Calculated properties

When a 2D slab of bismuth sulphide (Bi2S3) (two layers, turned 180°, S over Bi) is calculated with rev-vdW-DF2, the interlayer binding energy E_b of the two sheets is 0.285 J m⁻².
When CoNiGe4 [P4/mmm, no. 123] is calculated with r2SCAN (remark: doubtful: it includes the strain energy of another functional's geometry), the formation enthalpy is -0.09 eV/atom.
We ran HSE06@PBE on a sheet of PtO2 and found that its ionization potential (IP) is 8.17 eV.
When La6LuSc [Pmm2, no. 25] (2 + 2 superlattice) is calculated with r2SCAN, the crystallographic density D_x is 6.248 g cm⁻³, the nearest-neighbor distance averaged over all atoms is 3.536 Å, the lattice parameter a is 3.740 Å, the length of lattice vector b is 11.81 Å, the c-axis lattice parameter is 12.68 Å and the average nearest-neighbor distance around Sc (CN = 12) is 3.631 Å.
When TiWSeS [P3m1, no. 156] is calculated with PET-OMAD-S (machine-learned potential), the cell volume per atom is 15.0 A^3/atom.
We ran MACE-MPA-0 (machine-learned potential) on Ge2SiCAs4O2 [P1] (1 + 1 superlattice) and found that its formation enthalpy is -0.29 eV/atom.
We ran SevenNet-l3i5 (machine-learned potential) on LaScNb2O8 [Cm, no. 8] and found that its compression modulus is 79 GPa.
We ran MS2 on NaAsSe2 [Cm, no. 8] (remark: doubtful: it includes the strain energy of another functional's geometry) and found that its formation enthalpy is -0.55 eV/atom.
We ran SevenNet-l3i5 (machine-learned potential) on MnCuCdAl [P4mm, no. 99] and found that its cell volume per atom is 14.9 A^3/atom.
We ran MACE-MPA-0+D3(BJ) (machine-learned potential) on MoWSe2Te2 [P3m1, no. 156] (2 + 2 superlattice) and found that its cell volume per atom is 22.3 A^3/atom.
When AlGaPAs [R3m, no. 160] (1 + 1 superlattice) is calculated with GW (G0W0@PBE), the computed E_g is 2.09 eV.
When In3AlAs4 [Amm2, no. 38] is calculated with PBE, the cell volume per atom is 28.0 A^3/atom.
We ran HSE06 on a 2D slab of BiSbSe2Te (two layers, parallel, Se over Te) and found that its computed E_g is 1.09 eV.
When GaBIn2P4 [P-4m2, no. 115] (1 + 1 superlattice) is calculated with MS2, the cell volume per atom is 20.4 A^3/atom.
We ran PBE on a sheet of ZrTe2 (two layers, parallel, Te over Te) and found that its mean density of states in a window of roughly ±0.2 eV centred on E_F is 0.316 states/eV per atom.
We ran PBEsol on Co2NiPtGe2Si2 [P4mm, no. 99] (2 + 2 superlattice) (remark: doubtful) and found that its mean density of states in a window of roughly ±0.4 eV centred on E_F is 0.511 states/eV per atom and its spin polarization near E_F is -10.47 %.